First-principles data

Formula & Symmetry & System & Method & Result \\
\hline
CsRbAu2 & Fm-3m & - & r2SCAN & ρ$_{calc}$ 6.89 g/cm³; energy relative to the most stable decomposition products 24 meV per atom; cohesive energy E$_{c}$ 2.39 eV per atom \\
PbSnS$_{2}$ & No. 11 & - & r2SCAN+rVV10 & formation energy -0.6 eV per atom \\
Mg$_{6}$RhAl$_{2}$ & No. 189 & - & r2SCAN & width of the spectral range with hyperbolic behavior 0.00 eV; CIE 1976 a,b chroma 2; L* 87; redness (a*) 2; b* -2; minimum plasma energy over polarizations 4.79 eV \\
Ag3AsBr6 & R-3, No. 148 & - & r2SCAN & volume per atom 27 Å^3/atom \\
Cs3YF6 & I4/mmm & - & r2SCAN & high-frequency dielectric constant ε$_{∞}$ 2.12 \\
Ca$_{2}$AuSiI & No. 160 & wavelength: 633, thickness: 10 & r2SCAN, from the optical spectrum & intraband plasma energy ħω_p 2.08 eV \\
pyrite-type CuS$_{2}$ & - & - & PBEsol & electrical resistivity at 300 K 32 μΩ·cm \\
BaPtC3 & P6/mmm & - & r2SCAN & volume per atom 16 Å^3/atom \\
TaMoS4 & Pm & - & r2SCAN & volume per atom 20 Å^3/atom \\
LiBeF$_{3}$ & No. 40 & - & r2SCAN+rVV10 & minimum optical phonon frequency at q = 0 24 cm^-1; highest zone-centre vibrational frequency including the LO shift 977 cm^-1 \\
CsRh$_{2}$S$_{2}$ & No. 139 & - & r2SCAN & ρ$_{calc}$ 6.02 g/cm³; energy relative to the most stable decomposition products 136 meV per atom; cohesive energy E$_{c}$ 4.13 eV per atom; DOS(E$_{F}$) 0.70 per eV per atom \\
LiGa$_{3}$ & No. 139 & - & PBE & volume per atom 17 Å^3/atom \\